[rev-vdW-DF2] amorphous SiO2 with 4.1 OH per nm², band of the symmetric C-H stretch of CH2 bonded to C and N (2 modes per cell) at the reacting site after the step O-H* + Hf(NEtMe)4 → O-Hf(NEtMe)3* + HNEtMe, 1.5 nm² cell (remark: such values missed their lab check in r2SCAN+rVV10; one small patch, and a learned potential made the glass; the product may have lower forms): mean harmonic wavenumber weighted by IR intensity = 2856 cm^-1
[r2SCAN+rVV10] Si(001)-(2×1) surface terminated with hydrogen except at the reaction site, band of the Ge-Si stretch of SiH3 bonded to Ge (mixed with the motion of the slab's own bonds; one mode per cell) at the reacting site after the step SiH3Cl(g) → SiH3* + Cl* (at the two atoms of one dimer (bare Ge and bare Ge)), 2.4 nm² supercell (remark: the product may have lower forms): ν̃_harm = 351 cm^-1, harmonic freq. (deuterated, H → D) = 340 cm^-1